DFT results

Calculations on NaNbS2 (P63/mmc) (+3% biaxial strain in the (10-10) plane, other dimensions held) with DFT-PBEsol (remark: doubtful) yield a mean electron mass of 0.55 m_e.

With DFT-PBEsol, we obtain for Na2MoO4 (Fd-3m) (-1% uniaxial strain along [001]) (remark: doubtful) a mean electron mass of 4.60 m_e.

Calculations on HfO5W (I4mm) with vdW-DF (remark: doubtful) yield a mean electron mass of 0.46 m_e.

Calculations on BCuS2 (I-42d) with DFT-PBE yield a mean electron mass of 0.45 m_e.

With DFT-PBEsol, we obtain for Be3O4Zn (Amm2) a mean electron mass of 0.47 m_e.

With DFT-r2SCAN, we obtain for O2PbSeZr (P4/mmm) (at a pressure of 10 GPa) (remark: doubtful: the cell may not be fully relaxed) a mean electron mass of 0.14 m_e.

With DFT-PBE, we obtain for potassium arsenite (R-3m) a mean electron mass of 0.38 m_e.

With DFT (LDA), we obtain for ordered Cd0.25Zn0.75S (P-43m) a mean electron mass of 0.15 m_e.